HISS run on SrCdF4 (space group I41/a), using the SrZnF4 cell parameters finished: theoretical band gap = 7.69 eV
DFT-HSE06 run on CsHgBiBr3Cl3 (space group P1), using the RbHgBiBr3Cl3 cell parameters finished: theoretical band gap = 3.66 eV
DFT-HSE06 run on TiMnCoSn (space group F-43m), +3% biaxial strain parallel to (001) (remark: doubtful) finished: theoretical band gap = 0.78 eV
WC run on Rh3Pt6Zn2Cd (space group C2/m) finished: theoretical band gap = 0.00 eV
SCAN run on Y6InBiO2 (space group Fm-3m) finished: theoretical band gap = 0.00 eV
DFT-HSE06 run on GeZr2O6 (space group Cm) finished: theoretical band gap = 4.30 eV
AM05 run on Sn5STe4 (space group C2/m), using the Pb5STe4 cell parameters (remark: doubtful: the gap is so narrow that the bands may be crossed or inverted) finished: theoretical band gap = 0.05 eV
DFT-r2SCAN run on YTaB4 (space group P6/mmm) finished: theoretical band gap = 0.00 eV